First-principles data

Compound  Symmetry  Theory  Result
triclinic C17H17N3O3  P-1, no. 2  r2SCAN+rVV10  avg. Bader vol. (C) 9.0 Å^3; avg. Bader vol. (H) 6.2 Å^3; avg. Bader vol. (O) 15.5 Å^3; avg. Bader vol. (N) 14.8 Å^3
RbHg2UI6  R-3  r2SCAN+U  avg. Bader vol. (Rb) 30.9 Å^3; avg. Bader vol. (Hg) 47.5 Å^3; avg. Bader vol. (U) 20.7 Å^3; avg. Bader vol. (I) 51.4 Å^3
HgIn2IBr  C2/m  r2SCAN+rVV10  avg. Bader vol. (Hg) 32.4 Å^3; avg. Bader vol. (In) 27.9 Å^3; avg. Bader vol. (I) 47.1 Å^3; avg. Bader vol. (Br) 37.9 Å^3
K3VTe2Se2  Fmm2  r2SCAN+rVV10  avg. Bader vol. (K) 22.8 Å^3; avg. Bader vol. (V) 11.8 Å^3; avg. Bader vol. (Te) 52.9 Å^3; avg. Bader vol. (Se) 42.6 Å^3
tetragonal Pt2AgSn  P4/mmm, no. 123  r²SCAN  avg. Bader vol. (Pt) 18.8 Å^3; avg. Bader vol. (Ag) 14.7 Å^3; avg. Bader vol. (Sn) 15.2 Å^3
monoclinic NaTlIn2I4  P2/m, no. 10  r2SCAN+rVV10  avg. Bader vol. (Na) 10.9 Å^3; avg. Bader vol. (Tl) 32.5 Å^3; avg. Bader vol. (In) 32.4 Å^3; avg. Bader vol. (I) 51.8 Å^3
orthorhombic BaBi2Nb2O9  Cmc2_1, no. 36  r²SCAN  avg. Bader vol. (Ba) 20.3 Å^3; avg. Bader vol. (Bi) 20.2 Å^3; avg. Bader vol. (Nb) 9.1 Å^3; avg. Bader vol. (O) 13.6 Å^3
rhombohedral Sr2Ca2Pt3  R-3m, no. 166  r²SCAN  avg. Bader vol. (Sr) 21.5 Å^3; avg. Bader vol. (Ca) 13.7 Å^3; avg. Bader vol. (Pt) 37.0 Å^3
RbUSbO6  Imma  r²SCAN  avg. Bader vol. (Rb) 30.9 Å^3; avg. Bader vol. (U) 14.2 Å^3; avg. Bader vol. (Sb) 8.9 Å^3; avg. Bader vol. (O) 16.4 Å^3
orthorhombic YAuO3  Pbcm, no. 57  r²SCAN  avg. Bader vol. (Y) 12.3 Å^3; avg. Bader vol. (Au) 17.6 Å^3; avg. Bader vol. (O) 12.3 Å^3
CaPtZn3  Cmcm  r²SCAN  avg. Bader vol. (Ca) 13.9 Å^3; avg. Bader vol. (Pt) 28.0 Å^3; avg. Bader vol. (Zn) 17.0 Å^3
tetragonal Y5PdIn4  P4/mmm, no. 123  r²SCAN  avg. Bader vol. (Y) 17.9 Å^3; avg. Bader vol. (Pd) 28.3 Å^3; avg. Bader vol. (In) 34.2 Å^3
monoclinic Zr2RuSi2  C2/m, no. 12  r²SCAN  avg. Bader vol. (Zr) 14.9 Å^3; avg. Bader vol. (Ru) 19.5 Å^3; avg. Bader vol. (Si) 17.8 Å^3
orthorhombic Sr2Au  Cmc2_1, no. 36  r²SCAN  avg. Bader vol. (Sr) 29.5 Å^3; avg. Bader vol. (Au) 53.4 Å^3
hexagonal Hf3Ru3GeSi2  P-62m, no. 189  r²SCAN  avg. Bader vol. (Hf) 13.0 Å^3; avg. Bader vol. (Ru) 18.4 Å^3; avg. Bader vol. (Ge) 14.0 Å^3; avg. Bader vol. (Si) 16.9 Å^3
tetragonal CaCrFeP2  I-4m2, no. 119  r²SCAN  avg. Bader vol. (Ca) 13.4 Å^3; avg. Bader vol. (Cr) 11.5 Å^3; avg. Bader vol. (Fe) 12.6 Å^3; avg. Bader vol. (P) 22.4 Å^3
monoclinic Ni3Sb2Te2  C2/m, no. 12  r²SCAN  avg. Bader vol. (Ni) 12.9 Å^3; avg. Bader vol. (Sb) 23.3 Å^3; avg. Bader vol. (Te) 26.2 Å^3
cubic Zn4P6N12Te  I-43m, no. 217  r²SCAN  avg. Bader vol. (Zn) 11.7 Å^3; avg. Bader vol. (P) 3.4 Å^3; avg. Bader vol. (N) 15.0 Å^3; avg. Bader vol. (Te) 39.4 Å^3
La4Au5Zn3  Pm  r²SCAN  avg. Bader vol. (La) 22.2 Å^3; avg. Bader vol. (Au) 27.2 Å^3; avg. Bader vol. (Zn) 17.9 Å^3
cubic InSn2Bi  Fm-3m, no. 225  r2SCAN+rVV10  avg. Bader vol. (In) 25.5 Å^3; avg. Bader vol. (Sn) 27.8 Å^3; avg. Bader vol. (Bi) 29.8 Å^3
orthorhombic CsCdZnF6  Imma, no. 74  r²SCAN  avg. Bader vol. (Cs) 38.5 Å^3; avg. Bader vol. (Cd) 13.9 Å^3; avg. Bader vol. (Zn) 7.3 Å^3; avg. Bader vol. (F) 15.3 Å^3
LaSbTe  P4/nmm  r2SCAN+rVV10  avg. Bader vol. (La) 22.5 Å^3; avg. Bader vol. (Sb) 32.0 Å^3; avg. Bader vol. (Te) 38.7 Å^3
orthorhombic Mg3In2Al  Cmmm, no. 65  r²SCAN  avg. Bader vol. (Mg) 7.7 Å^3; avg. Bader vol. (In) 37.0 Å^3; avg. Bader vol. (Al) 31.2 Å^3
rhombohedral Na2CaPbCl6  R3, no. 146  r2SCAN+rVV10  avg. Bader vol. (Na) 9.1 Å^3; avg. Bader vol. (Ca) 13.4 Å^3; avg. Bader vol. (Pb) 24.6 Å^3; avg. Bader vol. (Cl) 34.7 Å^3
tetragonal Ni4AuZn5  P4/mmm, no. 123  r²SCAN  avg. Bader vol. (Ni) 12.2 Å^3; avg. Bader vol. (Au) 18.7 Å^3; avg. Bader vol. (Zn) 11.4 Å^3
cubic V15Ru  Pm-3m, no. 221  r²SCAN  avg. Bader vol. (V) 12.8 Å^3; avg. Bader vol. (Ru) 20.2 Å^3
orthorhombic Y6Fe2Pd  Immm, no. 71  r²SCAN  avg. Bader vol. (Y) 21.6 Å^3; avg. Bader vol. (Fe) 27.7 Å^3; avg. Bader vol. (Pd) 39.9 Å^3
tetragonal ZnGa4  P4/mmm, no. 123  r²SCAN  avg. Bader vol. (Zn) 14.7 Å^3; avg. Bader vol. (Ga) 19.5 Å^3
orthorhombic LaSc5Zn6  Immm, no. 71  r²SCAN  avg. Bader vol. (La) 23.5 Å^3; avg. Bader vol. (Sc) 12.8 Å^3; avg. Bader vol. (Zn) 25.0 Å^3
orthorhombic Ru2I5Cl  Amm2, no. 38  r2SCAN+rVV10  avg. Bader vol. (Ru) 15.2 Å^3; avg. Bader vol. (I) 38.7 Å^3; avg. Bader vol. (Cl) 28.0 Å^3
monoclinic Ba2Pt6ZnGe  C2/m, no. 12  r²SCAN  avg. Bader vol. (Ba) 25.3 Å^3; avg. Bader vol. (Pt) 23.2 Å^3; avg. Bader vol. (Zn) 13.9 Å^3; avg. Bader vol. (Ge) 14.8 Å^3
monoclinic NaCrGeS3  P2_1/m, no. 11  r2SCAN+rVV10  avg. Bader vol. (Na) 9.1 Å^3; avg. Bader vol. (Cr) 9.7 Å^3; avg. Bader vol. (Ge) 19.0 Å^3; avg. Bader vol. (S) 27.1 Å^3